Simulation summary

La6Cu7Sb8(12-32) slab (R3, No. 146); r2SCAN; surface energy: 0.91 J/m^2
orthorhombic perovskite LaYO3; r²SCAN+U, at the ground state's structure; estimated energy separation from the Ce³⁺ 5d state to the conduction band minimum: 0.59 eV